{"formula": "K3Cd2PtO6", "sg": "C2/m", "xc": "r2SCAN meta-GGA", "formation enthalpy [eV atom⁻¹]": -1.25}
{"formula": "La2NSe", "sg": "R3m", "xc": "r2SCAN meta-GGA", "(ρλ)_max (worst transport axis) [×10⁻¹⁶ Ω m²]": 94.1, "spin polarization P of the electric current [%]": -3}
{"formula": "Zr2V3Si4", "sg": "P21/c", "xc": "r2SCAN meta-GGA", "lightness in the CIE L*a*b* color space": 75, "CIELAB a* (+ red, − green)": 2, "b* (CIELAB color)": 3, "chroma in the CIE L*a*b* colour space": 4}
{"formula": "Sc4AlC2Bi", "sg": "P-6m2", "xc": "r2SCAN meta-GGA", "scandium 3d occupation number per atom": 1.7, "aluminum 3p occupation number per atom": 2.3, "occupied Al 3p band centre relative to EF [eV]": -1.64, "carbon 2p occupation number per atom": 3.5, "occupied C 2p band centre relative to EF [eV]": -2.23, "bismuth 6s occupation number per atom": 1.8}